Calculated properties

Within r2SCAN on r2SCAN+rVV10 geometries, intact adsorbed BCl3 on pristine Co(0001) (areal coverage of 1.19 per square nanometer) (remark: at best metastable, as a reacted form is lower) is found to have a work function with the adsorbate of 4.66 eV.

Within r2SCAN on r2SCAN+rVV10 geometries, intact adsorbed tBuNH2 on pristine Rh(111) (areal coverage of 1.01 per square nanometer) is found to have a work function with the adsorbate of 3.81 eV.

Within r2SCAN on r2SCAN+rVV10 geometries, the adsorbed product of the step Ti(NMe2)4 → Ti(NMe2)3* + NMe2* on pristine Pd(111) (areal coverage of 0.95 per square nanometer) (remark: the product may have lower forms) is found to have a work function with the adsorbate of 3.34 eV.

Within r2SCAN on r2SCAN+rVV10 geometries, the adsorbed product of the step N-H* + Ti(OiPr)4 → N-Ti(OiPr)3* + iPrOH on NH-terminated TiN(111) (1 ML of NH on the sites of the next N layer) (areal coverage of 1.08 per square nanometer) (remark: an idealized termination; the product may have lower forms) is found to have a work function with the adsorbate of 2.44 eV.

Within r2SCAN on r2SCAN+rVV10 geometries, intact adsorbed Sn(NMe2)4 on bare cubic TaN(100), distorted (coverage 0.65 per nm²) (remark: the thin slab distorts; the surface is metastable, as it has a lower form; at best metastable, as a reacted form is lower) is found to have a work function with the adsorbate of 2.75 eV.

Within r2SCAN on r2SCAN+rVV10 geometries, the adsorbed product of the step OMe* → O* + CH3* (earlier: OMe is adsorbed alone) on bare Ir(111) (coverage 0.98 per nm²) (remark: the product may have lower forms) is found to have a work function with the adsorbate of 5.47 eV.

Within r2SCAN on r2SCAN+rVV10 geometries, intact adsorbed aniline on bare Ta(110) (coverage 0.81 per nm²) is found to have a work function with the adsorbate of 3.63 eV.

Within r2SCAN on r2SCAN+rVV10 geometries, intact adsorbed AlMeCl2 on bare Cu(111) (coverage 1.14 per nm²) is found to have a work function with the adsorbate of 4.95 eV.

Within r2SCAN on r2SCAN+rVV10 geometries, intact adsorbed Mo(CO)6 on bare C54-TiSi2(001) (coverage 0.64 per nm²) (remark: the thin slab distorts; the surface is metastable, as it has a lower form; at best metastable, as a reacted form is lower) is found to have a work function with the adsorbate of 4.48 eV.

Intact adsorbed W(CO)6 on pristine W(110) (areal coverage of 0.88 per square nanometer) was studied in r2SCAN on r2SCAN+rVV10 geometries (remark: partly dissociated, with a bond stretched by over 18%; at best metastable, as a reacted form is lower), where its work function with the adsorbate equals 5.11 eV.

Within r2SCAN on r2SCAN+rVV10 geometries, intact adsorbed aniline on pristine Pt(111) (areal coverage of 0.94 per square nanometer) is found to have a work function with the adsorbate of 4.24 eV.

Within r2SCAN on r2SCAN+rVV10 geometries, intact adsorbed CF3 on pristine Mo(110) (areal coverage of 0.89 per square nanometer) is found to have a work function with the adsorbate of 4.76 eV.

Within r2SCAN on r2SCAN+rVV10 geometries, intact adsorbed SiH2(NMe2)2 on Ru(0001), with a quarter layer of O in hcp hollows (2×2) (coverage 0.99 per nm²) (remark: at best metastable, as a reacted form is lower; a bond of the surface opens) is found to have a work function with the adsorbate of 4.33 eV.